{"formula": "α-cristobalite SiO2 (101) with silanol number αOH = 4.9 nm⁻² (single silanols)", "case": "Cl atom (in Cl3HOTa; bonded to Ta; Cl-Ta 2.38 Å; one of 2 alike) of the adsorbed product of the step O-TaCl4* + H2O → O-TaCl3(OH)* + HCl (earlier: TaCl5 binds at O-H and loses Cl as HCl), coverage = 0.61/nm2", "xc": "r²SCAN+rVV10", "remark": "the product may have lower forms", "height above the topmost non-hydrogen atom of the adsorbate-free surface [Å]": 3.0}